formula & space group & case & theory & remark & result \\
\hline
Sr3Au2SnPb3 & #8 & - & DFT-PBEsol & - & volume per atom 29.3 Å3/atom \\
W3Mo13 & Amm2 & neutral Mo-on-W antisite (next to 7 Mo and 1 W), 32-atom cell, Mo-rich & DFT-r2SCAN & - & energy of formation 0.00 eV \\
Hf2TaNi(1 1 0) surface & #123 & thickness t = 13.2 Å & DFT (LDA) & - & near-Fermi-level density of states (DOS, window half-width ≈ 0.2 eV) 0.961 states/eV per atom \\
Ga5As3Se3 & #25 & - & DFT (LDA) & doubtful: the gap is so narrow that the bands may be inverted & CBM effective mass 0.06 m₀ \\
HfPdSi(10-10) surface & #189 & thickness t = 13.2 Å & DFT-HSE06 & - & calculated E_g 0.00 eV \\
CuSbS & Pnma & - & DFT-r2SCAN & - & lattice constant a 11.96 Å; lattice constant b 3.999 Å; lattice constant c 5.646 Å \\
Ti2Ru3Ga(1 1 0) surface & #123 & thickness t = 8.6 Å & HSE12s & - & near-Fermi-level density of states (DOS, window half-width ≈ 0.2 eV) 0.460 states/eV per atom \\
NbSn2(1 0 0) surface & #139 & thickness t = 3.6 Å & DFT-r2SCAN & - & work function φ 4.35 eV \\
low-temperature CrI3 & - & - & r2SCAN+rVV10 & - & volume per atom 34.1 Å3/atom \\
Hf5Sn4 & #193 & Bi on the Sn site (Bi_Sn) (8-fold site), 1 out of 16 & DFT-r2SCAN & - & near-Fermi-level density of states (DOS, window half-width ≈ 0.4 eV) 0.458 states/eV per atom \\
InPS & P21/m & - & DFT-r2SCAN & - & volume per atom 20.7 Å3/atom \\
MoNiAs & P-62m & (10-10) surface, 5.2 Å film & r2SCAN+rVV10 & doubtful: it includes the strain energy of another functional's geometry & surface energy per unit area 2.15 J/m2 \\